First-principles data

[r2SCAN+rVV10] orthorhombic Ca3Al2Sb4 (No. 58): m_e* = 0.29 m₀